Calculated properties

* reaction Al(CH3CH(CH2)CH3)2(EtCp)* → Al(CH3CH(CH2)CH3)2* + (EtCp)* on Al-terminated RuAl(100): r²SCAN+rVV10//rev-vdW-DF2 (remark: this method puts whole depositions too far uphill) reaction energy with each species adsorbed separately 0.06 eV
* surface reaction Rh(CH2CHCH2)3(ads) + O(ads) → Rh(CH2CHCH2)2(ads) + CH2CH(CH2)O(ads) on Rh(211): RPBE//rev-vdW-DF2 (remark: this method puts whole depositions too far uphill) reaction energy with each species adsorbed separately 0.12 eV
* pristine Ti(0001) surface, etch step XeF2(g) → F (on 3 Ti) + XeF (on 3 Ti) (XeF2 breaking its Xe-F bond), 1.19 nm^2 surface supercell: rev-vdW-DF2//r²SCAN+rVV10 (remark: not checked against measurements; its electronic state is in doubt; r2SCAN+rVV10's magnetism here may be an artefact) reaction energy relative to the separated reactants -5.34 eV
* Mo(NH)(CO)3* dissociation to Mo(NH)(CO)2* + CO* on β-Mo2N(001) (Mo/N termination): optB88-vdW//rev-vdW-DF2 (remark: this method puts whole depositions too far uphill) reaction energy with each species adsorbed separately -0.10 eV
* Ru(0001) surface covered by a quarter monolayer of oxygen on hcp sites in a (2×2) pattern, reaction RuCp2 → C10H9Ru* + H* (by C-H scission, on the surface's metal atoms; RuCp2 = bis(cyclopentadienyl)ruthenium), simulation cell cross-section 1.01 nm²: rev-vdW-DF2//r²SCAN+rVV10 (remark: not checked against measurements) ΔE, separated reactants → adsorbed products, annealed surface -0.83 eV
* elementary step CH2C(CH2)OH* + * → CH2C(CH2)O* + H* on Ir(111): r²SCAN+rVV10//rev-vdW-DF2 (remark: not checked against measurements) reaction energy with each species adsorbed separately -0.53 eV
* Si0.5Ge0.5(100)-2×1 surface with one hydrogen atom bonded to each end of every dimer, reaction Ge-H* + AsH3 → Ge-AsH2* + H2, simulation cell cross-section 1.22 nm²: optB88-vdW//r²SCAN+rVV10 (remark: not checked against measurements; one random arrangement of the alloy) reaction energy from the separated reactants to the adsorbed products -0.67 eV, reaction energy including product desorption, relative to the separated reactants -0.61 eV, ΔE_des (gaseous product) 0.05 eV
* the reaction MoO2Br2* → MoOBr2* + O* on Mo(111): optB88-vdW//rev-vdW-DF2 (remark: this method puts whole depositions too far uphill) reaction energy with each species adsorbed separately -0.01 eV
* clean (001) surface of C54-type TiSi2, reaction Ru(EtCp)(NC4H4) → Ru(EtCp)* + NC4H4* (Ru(EtCp)(NC4H4) = (ethylcyclopentadienyl)(pyrrolyl)ruthenium), simulation cell cross-section 1.57 nm²: optB88-vdW//r²SCAN+rVV10 (remark: not checked against measurements; the slab has a lower form) reaction energy from the separated reactants to the adsorbed products -4.10 eV
* CH3N(CH3)NH* → N(CH3)2* + NH* on the N-terminated ε-TaN(10-11) surface: RPBE//rev-vdW-DF2 (remark: not checked against measurements) reaction energy with each species adsorbed separately -2.76 eV
* the reaction C2H5* → CH3* + CH2* on Si-terminated tetragonal MoSi2(112): optB88-vdW//rev-vdW-DF2 (remark: not checked against measurements) reaction energy with each species adsorbed separately 0.00 eV
* amorphous SiO2 with 4.1 OH/nm², reaction O-[C3H9Si]* + Ru(acac)2(CO)2 → O-Ru(acac)(CO)2* + [C3H9Si]acac (Ru(acac)2(CO)2 = bis(acetylacetonato)dicarbonylruthenium) at a full inhibitor layer of (dimethylamino)trimethylsilane (bound by SiMe3(NMe2) + H* → SiC3H9* + C2H7N; 2.8 per nm²), less one molecule per cell,, simulation cell cross-section 1.45 nm²: HSE06-D3(BJ)//r²SCAN+rVV10 (remark: not checked against measurements; one patch of a glass that a learned potential made; the slab has a lower form) reaction energy from the separated reactants to the adsorbed products 1.63 eV, reaction energy including product desorption, relative to the separated reactants 1.77 eV
* phosphosilicate glass (PSG) with P:Si = 1:8 (Si32P4O74 model), reaction P-O + HF → P-F + H-O of one molecule with one P-O bond, at a representative 1.56 Å P–O bond, attacked P coordinated by 4 O, leaving O by 1 P and 1 Si, P–O–Si angle 143°: rev-vdW-DF2 on r²SCAN+rVV10 geometries (remark: the same calculation in r2SCAN+rVV10 missed its lab check on reaction energies; the glass is a bond-switching model) net reaction energy E_rxn (reference: molecule in vacuum and empty glass matrix, negative values favorable) -0.13 eV
* SiH3SiH2SiH2 dissociation into SiH3SiH2 and SiH2 on the Si-terminated (011) surface of PtSi (lattice axes b < a < c): optB88-vdW//rev-vdW-DF2 (remark: not checked against measurements) reaction energy with each species adsorbed separately -0.41 eV
* Cu(100) with 3.9 Br per nm² on its terrace, etch step *CuBr + *Br → CuBr2(g) (the Cu is an adatom, and takes Br from the terrace), 1.01 nm² cell: r²SCAN+rVV10 (remark: not checked against measurements; the open-shell product is less sure) E_rxn to the isolated products 3.82 eV, energy to desorb the gaseous product 3.91 eV
* amorphous TiO2 with 4.1 OH per nm², reaction Mo(NtBu)2(NMe2)2 → Mo(NtBu)2(NMe2)* + NMe2* (Mo(NtBu)2(NMe2)2 = bis(tert-butylimido)bis(dimethylamido)molybdenum), 1.46 nm² cell: r²SCAN+rVV10 (remark: not checked against measurements; one patch of a glass that a learned potential made) reaction energy from the separated reactants to the adsorbed products -1.54 eV
* reaction (Cp)* → CHCHCHCHCH* on Ni/Si-terminated NiSi(111): RPBE//rev-vdW-DF2 (remark: not checked against measurements) reaction energy with each species adsorbed separately 0.47 eV
* dimer-reconstructed Si(100)-(2×1) surface with each dimer atom capped by one H, etch step (*Si)2(*SiH)SiH + H2O2(g) → (*Si)2SiH(OH) + *SiH(OH) (H2O2 breaking the Si-Si dimer bond), 1.18 nm^2 surface supercell: HSE06-D3(BJ)//r²SCAN+rVV10 (remark: not checked against measurements; other bonds change too) reaction energy relative to the separated reactants -4.88 eV
* Al(C2H5)2* fragmentation step giving Al(C2H5)* + C2H5* on a RhAl(110) slab with an Al/Rh mixed termination: r²SCAN+rVV10//rev-vdW-DF2 (remark: this method puts whole depositions too far uphill) reaction energy with each species adsorbed separately -0.13 eV
* non-crystalline Si3N4 with 4.3 surface NH2 and 4.3 surface NH per square nanometer, reaction C2H3O2* + H2O → AcOH + OH* at a full inhibitor layer of acetic acid (bound by AcOH + NH2* → C2H3O2* + NH3; 4.3 per nm²), simulation cell cross-section 1.16 nm²: ωB97M-V//r²SCAN+rVV10 (remark: r2SCAN+rVV10 missed its lab check on layers' densities and losses; its edge-sharing tetrahedra may be unusually reactive; one patch of a glass that a learned potential made; the slab has a lower form) reaction energy from the separated reactants to the adsorbed products -0.84 eV, reaction energy including product desorption, relative to the separated reactants 0.03 eV, ΔE_des (gaseous product) 0.86 eV
* the reaction CH3C(C)CH2* → CH2C(C)CH2* + H* on Al-terminated Al3Ta(110): optB88-vdW//rev-vdW-DF2 (remark: not checked against measurements) reaction energy with each species adsorbed separately 0.45 eV
* stepped 4H-SiC(000-1) surface with bilayer steps, H-terminated except at the reaction site, reaction SiH2(g) → SiH2* (addition to dangling bonds; the Si atom bridges the two sites) at an atom of a step's edge and the lower terrace's nearest (bare Si and bare C), periodic surface cell, 2.62 nm²: HSE06-D3(BJ)//r²SCAN+rVV10 (remark: not checked against measurements; a structure isn't fully relaxed) reaction energy from separated reactants to product -5.71 eV
* reaction Al(N(CH3)2)* → Al* + N(CH3)2* on Al-terminated γ-TiAl(110): rev-vdW-DF2 (remark: this method puts whole depositions too far uphill) reaction energy with each species adsorbed separately 0.44 eV
* *SiH3I → *SiH3 + *I on NiSi2(111) (Si-terminated): r²SCAN+rVV10//rev-vdW-DF2 (remark: not checked against measurements) reaction energy with each species adsorbed separately -1.17 eV